Calculated properties

formula; space group; theory; mean distance from the Ta site to its 6 nearest neighbours [Å]
Mo₃TaSe₄Te₄; Pm, No. 6; r²SCAN+rVV10; 2.670
Mg₂TaO₃; C2/m, No. 12; r2SCAN; 2.248